Simulation summary

compound; symmetry; method; remark; net magnetization [μB per atom]
Sr3Ge2B6O16; P-1; r2SCAN+rVV10; -; 0.00
BFN (Ba2FeNbO6); Fm-3m; r2SCANh; -; 0.00
AgCuHgSnSe4; I-4; DFT (r2SCAN); -; 0.00
LiPuGa4; P-6m2; r2SCAN+rVV10; the magnetic order is undecided; 0.87
Ca2Ni2Zn; Immm; r2SCAN+rVV10; -; 0.00
ZrGe2O6; C2/c; DFT (r2SCAN); -; 0.00
BiGa15Te8Se32; I-4; DFT (r2SCAN); -; 0.00
BaNi2(AsO4)2; R-3; r2SCAN+U; -; 0.00